Calculated properties

When the point defect Mo<sub>i</sub> in monoclinic hafnium dioxide (net magnetization 1 μB (q = +3), 2 μB (q = +2), metastable geometry for q = +2) is calculated with DD-r2SCAN (remark: a lower electronic state was found; such values missed their lab check), the ΔE<sub>rel</sub> at q = +3, initial geometry q = +2 is 1.44 eV, the Huang–Rhys factor for lattice relaxation after the charge-state change +2 → +3, evaluated in charge state +3 is 44, the ħω_eff, charge state q = +3, along the +3/+2 configuration coordinate is 29 meV, the ΔE<sub>rel</sub> at q = +2, initial geometry q = +3 is 1.45 eV, the Huang–Rhys factor for lattice relaxation after the charge-state change +3 → +2, evaluated in charge state +2 is 61 and the ħω_eff, charge state q = +2, along the +3/+2 configuration coordinate is 20 meV.